First-principles data

We ran BEEF-vdW on rev-vdW-DF2 geometries on an ordered monolayer of the phosphonic acid C8H19O3P (R-PO(OH)2 → RPO3* + H2, R = octyl) on bare (111)-oriented copper surface (3.64 molecules per square nanometre, with 1 in the computational cell) (remark: this kind of calculation missed its lab check; such changes were mostly too negative) and found that its work function shift relative to the uncoated surface is -0.55 eV.